DFT results

[transition-state theory on r2SCAN+rVV10] bare C54-phase TiSi₂(001), reaction MoO2Cl2 → MoO2Cl* + Cl* at a full inhibitor layer of (dimethylamino)trimethylsilane (bound by SiMe3(NMe2) → SiC3H9* + C2H6N*; 1.3 per nm²), less one molecule per cell,, 1.57 nm² supercell, gas pressure 10 Pa (remark: not checked against measurements; the slab has a lower form; with estimated vibrations): log10 of the forward rate per site in s⁻¹, ignoring the reverse reaction (400 °C) = 4.2
[transition-state theory on r2SCAN+rVV10] bare TiN(100), reaction [C4H7O]* + MoOCl4 → Cl* + [C4H7O]MoOCl3* at a full inhibitor layer of butanal (bound by butanal → C4H7O* + ½ H2; 5.6 per nm²), 1.78 nm² cell, gas at 10 Pa (remark: not checked against measurements; each molecule is taken to wait as the bound ion; no saddle was found; the adsorbed precursor is ionized, so this holds only at about one per cell; the products lie above the transition state; with estimated vibrations): log10 of the forward rate per site in s⁻¹, ignoring the reverse reaction (400 °C) = 4.1
[transition-state theory on HSE06-D3(BJ)//r2SCAN+rVV10] clean, unfunctionalized surface of amorphous HfO₂, reaction BuSH → SBu* + H* (by S-H scission; BuSH = butanethiol), 1.19 nm² supercell, gas pressure 10 Pa (remark: r2SCAN+rVV10 missed its lab check on sticking probabilities; no saddle was found; one patch of a glass that a learned potential made): log10 of the forward rate per site in s⁻¹, ignoring the reverse reaction (250 °C) = 4.4
[transition-state theory on HSE06-D3(BJ)//r2SCAN+rVV10] amorphous Ta2O5 with 4.7 OH per nm², reaction Ru(EtCp)(NC4H4) → RuC11H13N(H)* (in which the surface's O-H bond parts, with what it took from the surface in brackets; Ru(EtCp)(NC4H4) = (ethylcyclopentadienyl)(pyrrolyl)ruthenium), 1.27 nm² cell, gas at 10 Pa (remark: r2SCAN+rVV10 missed its lab check on sticking probabilities; no saddle was found; one patch of a glass that a learned potential made; the path is probably at a poor site; the slab has a lower form): log10 of the forward rate per site in s⁻¹, ignoring the reverse reaction (250 °C) = 4.2
[transition-state theory on r2SCAN+rVV10] bare Mo(110) slab, reaction MoO2Cl2 → MoO2Cl* + Cl* at a full inhibitor layer of C6H6 (bound by C6H6 → C6H5* + ½ H2; 2.6 per nm²), less one molecule per cell,, 1.54 nm² supercell, gas pressure 10 Pa (remark: not checked against measurements; with estimated vibrations): log10 of the forward rate per site in s⁻¹, ignoring the reverse reaction (400 °C) = 4.2
[transition-state theory on rev-vdW-DF2//r2SCAN+rVV10] (2×1)-O/W(110) with 1/2 ML of O at 3-fold sites, reaction HfCl4 → HfCl3* + Cl*, 1.13 nm² supercell, gas pressure 10 Pa (remark: this method missed its lab check on sticking probabilities; no saddle was found): log10 of the forward rate per site in s⁻¹, ignoring the reverse reaction (250 °C) = 4.1
[transition-state theory on optB88-vdW//r2SCAN+rVV10] amorphous Al₂O₃ with 7.2×10¹⁴ OH/cm², reaction O-H* + IMe → O* and (IMe·H)* (IMe = 1,3-dimethylimidazol-2-ylidene), 1.11 nm² supercell, gas pressure 10 Pa (remark: r2SCAN+rVV10 missed its lab check on sticking probabilities; no saddle was found; one patch of a glass that a learned potential made; the slab has a lower form): log10 of the forward rate per site in s⁻¹, ignoring the reverse reaction (250 °C) = 4.4